Computed values

According to r2SCAN+rVV10, polar o-Hf0.5Zr0.5O2 with 6.25% of the cations replaced by Sr and 3.12% of the O sites left vacant as compensation (in-plane cell vectors of the polar phase's (001) plane scaled by 0% biaxial strain, own orientation of lowest energy, one special quasi-random Hf15Zr15Sr2O62 cell) (remark: not checked against measurements) has a shortest edge of the pseudocubic cell of 5.046 Å, a middle edge of the pseudocubic cell of 5.113 Å and a longest edge of the pseudocubic cell of 5.275 Å.